Crystal; Symmetry; Theory; net spin moment [μ_B/atom]
OsAgBr6; R-3, #148; r2SCAN+rVV10; 0.00
PdMnCl6; R-3, #148; r2SCAN+U; 0.00